{"compound": "single-silanol-terminated (101) surface of α-cristobalite SiO2 with a hydroxyl density of 4.9 nm⁻²", "system": "etch step (*O)3SiBr + H2O(g) → (*O)2SiBr(OH) + *OH (H2O breaking the Si-O back bond), computational cell spanning 1.63 nm² in the surface plane", "method": "rev-vdW-DF2//r2SCAN+rVV10", "remark": "r2SCAN+rVV10 missed its lab check on barriers; a lower path may exist", "activation barrier (from the adsorbed state) [eV]": 1.78, "transition-state energy (relative to the separated reactants) [eV]": 1.19, "reverse barrier [eV]": 0.17}
{"compound": "H/Si(001)-(2×1) surface", "system": "reaction SiH3CH3(g) + H* → SiH2CH3* + H2(g) (exchange with a surface group; the two bonds swap partners) at a surface Ge atom next to Ge, calculated in a cell of 2.36 square nanometers", "method": "RPBE//r2SCAN+rVV10", "remark": "not checked against measurements", "activation barrier (from the adsorbed state) [eV]": 1.93, "transition-state energy (relative to the separated reactants) [eV]": 2.13, "reverse barrier (from the adsorbed products) [eV]": 2.19, "overall barrier (largest rise from any state to a later one, desorption included) [eV]": 2.13}
{"compound": "clean Si(001)-(2×1) with a single substitutional C in the top layer, at the nearest equivalent site not directly bonded to the reaction site", "system": "reaction GeH4(g) → GeH3* + H* (dissociative adsorption) at the two atoms of one dimer (bare Si and bare Si), cell cross-section 2.36 nm² parallel to the surface", "method": "r2SCAN+rVV10", "remark": "this method missed its lab check on barriers", "activation barrier (from the adsorbed state) [eV]": 0.27, "transition-state energy (relative to the separated reactants) [eV]": -0.17, "reverse barrier [eV]": 2.27}
{"compound": "Si(100)-(2×1), with one H on each dimer atom", "system": "reaction HfCp2Cl2 → Hf(C5H5)2Cl* + Cl* (opening one of the surface's Si-Si bonds; HfCp2Cl2 = dichlorobis(cyclopentadienyl)hafnium), 1.18 nm² cell", "method": "rev-vdW-DF2//r2SCAN+rVV10", "remark": "r2SCAN+rVV10 missed its lab check on barriers; a lower path may exist; the saddle may be that of another motion", "activation barrier (from the adsorbed state) [eV]": 2.06, "transition-state energy (relative to the separated reactants) [eV]": 1.53}